## D019 Fe3Ge [P63/mmc], (10-11) surface, 15.1 Å film
optPBE-vdW results
net magnetization: 1.56 μB/atom

## PtMnSe4 [C2/m], two-dimensional structure, 2 layers
HSE06 results
remark: not the ground state
net magnetization: 0.50 μB/atom